Within LDA, Mn4Ta2GeSi in P4/mmm (remark: doubtful: it includes the strain energy of another functional's geometry) is found to have an energy of formation of -0.28 eV/atom. Within r2SCAN, Ca5Ga4Sn in P4/mmm is found to have an energy of formation of -0.51 eV/atom. Within LDA, TiSeS4 in P2/m (remark: doubtful: it includes the strain energy of another functional's geometry) is found to have an energy of formation of -0.78 eV/atom. Al2PtPdLa2N2 in P21/m was studied in r2SCAN, where its energy of formation equals -1.32 eV/atom. HfVCN in R3m was studied in rSCAN (remark: doubtful: it includes the strain energy of another functional's geometry), where its energy of formation equals -1.21 eV/atom. RuNbN in P4/nmm was studied in HSE06, where its energy of formation equals -0.70 eV/atom. GaIn4Sb2As3 in Cm was studied in r2SCAN, where its energy of formation equals -0.32 eV/atom. Within PBEsol, La2AsTe in P63/mmc is found to have an energy of formation of -1.61 eV/atom. GeSc2Te4 in R3m was studied in rev-vdW-DF2, where its energy of formation equals -0.87 eV/atom. Within SevenNet-l3i5+D3(BJ) (machine-learned potential), GaYN2 in C2/m is found to have an energy of formation of -0.97 eV/atom. InPd2Sr in P63/mmc was studied in WC (remark: doubtful: it includes the strain energy of another functional's geometry), where its energy of formation equals -0.65 eV/atom. AlHg2CuSe4 in Cm was studied in PET-OMAD-S (machine-learned potential), where its energy of formation equals -0.36 eV/atom. Within MACE-MPA-0 (machine-learned potential), Ga2InY2N5 in I4mm is found to have an energy of formation of -0.57 eV/atom. Within r2SCAN, ZnAu2GeS2Se2 in Fmm2 is found to have an energy of formation of -0.25 eV/atom. Al8AgNi6Rh in Cmmm was studied in r2SCAN (remark: doubtful: it includes the strain energy of another functional's geometry), where its energy of formation equals -0.65 eV/atom. Within PBEsol, GaAl2Zn3Au3Hf3 in P-1 is found to have an energy of formation of -0.41 eV/atom. Within PET-MAD-S 1.6 (machine-learned potential), NbTi2Hf2N5 in R-3m is found to have an energy of formation of -1.79 eV/atom. BaB6 in Pm-3m was studied in MS0, where its energy of formation equals -0.46 eV/atom. Measurements on it find a formation enthalpy of -79.6 kcal/mol (298 K). C5H5ClISb in P21/m was studied in HSE06+D3(BJ) (remark: doubtful: it includes the strain energy of another functional's geometry), where its energy of formation equals 0.13 eV/atom. Within BLYP, AgLa2N2O in C2/m (remark: doubtful: it includes the strain energy of another functional's geometry) is found to have an energy of formation of -1.32 eV/atom. Ru2CoAl3 in P4/mmm was studied in r2SCAN (remark: doubtful: it includes the strain energy of another functional's geometry), where its energy of formation equals -0.64 eV/atom. Within HSE06, Cd3Hg3SSe5 in P3m1 is found to have an energy of formation of -0.51 eV/atom. Ta2V3Rh in R-3m was studied in BLYP, where its energy of formation equals -0.24 eV/atom. Within PET-OMat-S (machine-learned potential), Ni2PdCuIn8 in P422 is found to have an energy of formation of -0.15 eV/atom.